NbV<sub>2</sub>Se<sub>3</sub> in Cmcm, No. 63 by r2SCAN+rVV10 → net magnetization 0.0 μ_B/atom